Simulation summary

According to ωB97M-V//PBE0-D3(BJ), the gas-phase reaction Rh(acac)(cod) → Rh(CH3)(cod) + CH3C(O)CHCO (acac: acetylacetonate, cod: 1,5-cyclooctadiene) (remark: not checked against measurements) has a reaction enthalpy at 298 K of 304.8 kJ/mol.
At the ωB97M-V//PBE0-D3(BJ) level, the gas-phase reaction ZrCp(NMe2)3 + H2O → ZrCp(NMe2)2(OH) + HNMe2 (remark: not checked against measurements) shows a reaction enthalpy at 298 K of -62.4 kJ/mol, a Gibbs energy of reaction at 298 K and 1 bar of -71 kJ/mol, a Gibbs energy of reaction at 500 K and 1 bar of -78 kJ/mol and a Gibbs energy of reaction at 700 K and 1 bar of -86 kJ/mol.